DFT results

With ωB97X-D3(BJ), we obtain for the homogeneous gas reaction MoO₂I₂ + SiH₃ → MoO₂I + SiH₃I (abstraction route) a Hirshfeld charge of Mo in the first product of 0.79 e, a distance between the newly bonded Si and I atoms in the second product of 2.42 Å, a Mayer bond index for the Si-I bond formed in the second product of 1.14 and a net charge on Si in the second product from Hirshfeld population analysis of 0.28 e. With ωB97M-V/SMD//B3LYP-D4, we obtain for the first transition state in the aqueous cleavage of the Si-Si bond of Si(OH)3-SiH3 (a cluster model of silicon) by H2F3⁻ (3 further explicit waters, etchant at 1 mol/L, associative path; at this point: Si-F forms) a Wiberg bond order (WBO) of the silicon–silicon bond to the leaving group of 0.90, an intrinsic atomic orbital (IAO) charge on the Si center of 1.54 e, a net atomic charge of the leaving Si from IAO population analysis of 0.30 e and a Wiberg bond order (WBO) of the forming silicon–fluorine bond of 0.08. Calculations on one Ga atom filling a single W vacancy 3.1 Å beneath the Si-terminated (112) facet of tetragonal-phase WSi₂ with rev-vdW-DF2 yield a Ga height above the topmost atoms of the clean surface of -3.28 Å, a Ga displacement from the ideal lattice site of 0.15 Å, a Ga–Si NN distance of 2.54 Å, a Ga–W NN distance of 3.07 Å, a Bader charge on Ga of 0.17 e and a maximum host-atom displacement of 0.26 Å. Calculations on the surface reaction Zn(C₂H₅)(hfac)(ads) → Zn(C₂H₅)(ads) + hfac(ads) on Rh(111) (hfac: hexafluoroacetylacetonate) with optB88-vdW//rev-vdW-DF2 (remark: the same calculation in rev-vdW-DF2 missed its lab check) yield an activation energy from the adsorbed reactant of 0.19 eV and a transition-state energy relative to the gas-phase reactant of -2.47 eV. With DFT (PBEsol), we obtain for Ni substituting for Al at the Σ5 (210)[001] symmetric tilt grain boundary in L12 Al3Sc (one solute atom per 1.12 nm²) (remark: not checked against measurements) a Rice-Wang change in cleavage work per impurity atom (negative when embrittling), impurity at its minimum-energy site on either cleaved surface of 1.03 eV. With ωB97X-D3(BJ), we obtain for the reactant complex of the gas-phase reaction Hf(CH3)2Cp2 + Si(O)(OSiH3)2 → Hf(OSi(OSiH3)2(cyclo[CHCHCHCHCH]))(CH3)2Cp (singlet; second reactant: a molecular model of a silanone, which is an Si=O; surface modeled: silica) a hafnium–carbon distance for the bond that the reaction cleaves of 2.50 Å, a bond order (Mayer) of the Hf–C bond broken on going from reactants to products of 1.45, a r(Hf–O) for the bond made in the reaction of 5.25 Å, a Hf-O Mayer bond order (bond formed by the reaction) of 0.00, a r(Si–C) for the bond made in the reaction of 2.29 Å and a Si-C Mayer bond order (bond formed by the reaction) of 0.33. Calculations on the gas-phase dissociative electron attachment e⁻ + TeH(NMe2) → TeH⁻ + NMe2 with ωB97M-V//ωB97X-D3(BJ) (remark: not checked against measurements) yield a thermochemical reaction threshold ΔE(0 K) of -0.36 eV. With a collision-limit estimate on CCSD(T)//PBE0-D3(BJ), we obtain for the gas-phase reaction Zr(OMe)4(PMe3) → Zr(OMe)4 + PMe3 (remark: not checked against measurements) a log10 of the upper limit to the high-pressure-limit rate constant (s⁻¹) at 200 °C of 12.4. With G0W0 from r²SCAN + r²SCAN relaxation energies, we obtain for a carbon substitutional on zirconium in monoclinic ordered Hf₀.₅Zr₀.₅O₂ in P2₁, monoclinic (ordered alloy) (remark: the carriers may be the host's own; a charge may not be stable; the host's gap may be too narrow; the carriers probably lie mostly on the host's atoms; not converged with the cell's size; not checked against measurements) a (3+/4+) level relative to the valence band maximum of 1.10 eV. With ωB97M-V//ωB97X-D3(BJ), we obtain for the gas-phase dissociation SbHCl → SbH + Cl (remark: not checked against measurements) a D_0 of 3.16 eV. Calculations on the RhBr + Br⁻ channel of DEA to gaseous RhBr₂ with PBE0-D3(BJ)//ωB97X-D3(BJ) (remark: not checked against measurements) yield a thermochemical reaction threshold ΔE(0 K) of -0.59 eV. With r2SCAN meta-GGA, we obtain for an O atom (bonded to 2 In and 1 Ga; 3.27 Å from the defect) at interstitial H (charge +1; as a hydroxyl; nearest metals Zn at 2.4 Å, Zn at 2.6 Å, In at 2.7 Å, Ga at 3.0 Å and In at 3.0 Å) in amorphous InGaZnO₄ quenched at 270 K/ps (remark: such values missed their lab check; a learned potential made the glass; includes a lasting rearrangement of the glass) a ¹⁷O quadrupole coupling C_Q (eQV_zz/h) of 4.51 MHz and an electric field gradient asymmetry parameter of 0.29. Calculations on H2 adsorbed on amorphous SiO2 with 4.1 OH per nm², carrying the product of O-H* + Mo(cht)(CO)3 → O-Mo(CO)3(cht·H)* (cell footprint 1.45 nm²) with HSE06-D3(BJ)//r²SCAN+rVV10 (remark: not checked against measurements; one patch of a glass that a learned potential made; the slab has a lower form) yield an energy of molecular adsorption, with negative values meaning bound of -0.17 eV. With ωB97M-V/SMD//B3LYP-D4, we obtain for the hydrolytic scission of the Si–Si bond of the silicon model cluster Si(SiH₃)F₂-SiH₃ in water with F⁻ assistance (3 additional explicit H₂O, etchant at 1 mol L⁻¹, associative reaction path) (remark: this method missed its lab check) a Gibbs free energy of the reactant complex relative to the separated reactants at 25 °C of 18.7 kJ mol⁻¹, a ΔG_TS1 vs. isolated reactants (Si–O bond making plus 2 H transfers, T = 25 °C) of 40.0 kJ mol⁻¹, a ΔG(INT1, adduct) at 25 °C relative to separated reactants of 6.1 kJ mol⁻¹, a Gibbs energy change from the separated reactants to transition state 2 (Si–Si bond scission) at 25 °C of 52.9 kJ mol⁻¹, a Gibbs free energy of the second intermediate (bond cleaved, new group on the central atom) relative to the separated reactants at 25 °C of 41.3 kJ mol⁻¹ and a G_rel of the product complex (25 °C, reference: infinitely separated reactants) of -103.9 kJ mol⁻¹. With r²SCAN ΔSCF on HSE06 geometries, we obtain for a Hf atom (bonded to 6 O at 2.01 to 2.34 Å; 5.9 Å into the amorphous HfO2 from the interface) in a stack of HfO₂-on-germanium system with (001) substrate orientation (remark: atoms' shifts narrowly missed their lab check; one small model of the interface; the frozen core made Hf's shifts 21% too large in test molecules) a Hf 4f core-electron binding energy shift (ΔCEBE), with the a-HfO₂ interior average set to zero of 0.27 eV. With rev-vdW-DF2, we obtain for the reaction Rh(Me-amd)* → Rh* + Me-amd* on Si-terminated MnP-type RhSi(011) (axes b < a < c) (Me-amd: N,N'-dimethylacetamidinate) (remark: this method puts whole depositions too far uphill) a reaction energy at infinite separation of the adsorbed species of 0.30 eV. With scalar-relativistic CCSD(T), we obtain for an isolated pair of neutral Mg and Lu atoms (lowest electronic state found, relative to the separate atoms) (remark: not checked against measurements) a pair potential V(r) at r = 1.2 Å of 49.15 eV, a pair potential V(r) at r = 1.3 Å of 33.85 eV, a pair potential V(r) at r = 1.4 Å of 23.59 eV, a pair potential V(r) at r = 1.5 Å of 16.79 eV, a pair potential V(r) at r = 1.6 Å of 12.23 eV and a pair potential V(r) at r = 1.8 Å of 6.849 eV. Calculations on the gas-phase dissociative electron attachment e⁻ + Cu(acac)(PF3) → Cu(acac)⁻ + PF3 (acac: acetylacetonato) with PBE0-D3(BJ)//ωB97X-D3(BJ) (remark: not checked against measurements) yield a thermochemical reaction threshold ΔE(0 K) of 1.07 eV. Calculations on Mg and Ti co-doped wurtzite AlN (4.17% and 4.17% of cation sites, respectively) (cell and ions relaxed to zero stress, one Al₄₄Mg₂Ti₂N₄₈ SQS cell, single ferroelectric domain) with r²SCAN+rVV10 (remark: this method missed its lab check) yield a piezoelectric strain constant d33 of 6.1 pm/V, a piezoelectric strain constant d31 of -2.4 pm/V, a piezoelectric strain constant d15 of -2.5 pm/V and a thin-film piezoelectric coefficient d33,f along c, substrate-clamped of 4.58 pm/V. With RPBE, we obtain for L21 AlTiCu₂ (remark: not checked against measurements) a λ of 0.273, a transport lambda from the Eliashberg transport spectral function, 2∫α²_trF(ω)/ω dω of 0.314 and a logarithmically averaged phonon energy ħω_log of 16.0 meV. With RPBE//rev-vdW-DF2, we obtain for HN(CH₃)₂ adsorbed on the Ru (10-11) facet (remark: the same calculation in rev-vdW-DF2 missed its lab check) a ΔE_ads (negative for stable adsorption) of -0.60 eV and an E_form (ref. CH₄(g), NH₃(g), H₂(g)) of 1.59 eV. With ωB97M-V//ωB97X-D3(BJ), we obtain for the gas-phase dissociative electron attachment e⁻ + MoCl4(NEt2) → MoCl3(NEt2) + Cl⁻ (remark: not checked against measurements) a thermochemical reaction threshold ΔE(0 K) of -1.36 eV. Calculations on C on Si's site next to O on C's site in 4H-SiC in P63mc (4H polytype, charge 0, Cs symmetry) with RPBE at r²SCAN's lattice yield a mean C–C distance (defect C to 3 neighbours) of 1.587 Å and an interatomic distance d_O–Si from the defect O, averaged over 3 adjacent Si atoms of 1.849 Å. Calculations on a copper substitutional on gallium in wurtzite GaN (charge +1, spin 3/2, about C3v symmetry, nucleus: Cu with 4 N at 1.96 Å, part of the defect and with the most spin) with DD-PBE0 on HSE06 geometries yield a Voronoi spin population of the atom of 0.841 electrons.